Q: What does GAM give for a (100)-oriented surface of tetragonal GaAl4P2As3 (I-4m2) (5.9 Å slab) (remark: doubtful: it includes the strain energy of another functional's geometry)?
A: The surface energy γ is 0.73 J m⁻².

Q: What does r²SCAN+D3(BJ)-ATM give for a two-dimensional structure of monoclinic ZrPtSSe3 (Pm) (2 monolayers)?
A: The calculated E_gap is 0.71 eV.

Q: What does r²SCAN give for a substitutional Y impurity at the Cd site (Y_{Cd}) in chalcopyrite CdSnAs2 (substituted fraction x = 1/8)?
A: The substitution energy is -1.03 eV.

Q: What does r²SCAN give for tetragonal Y2PdAg (P4/mmm)?
A: The density of states within about 0.4 eV of the Fermi energy is 0.660 states/eV per atom.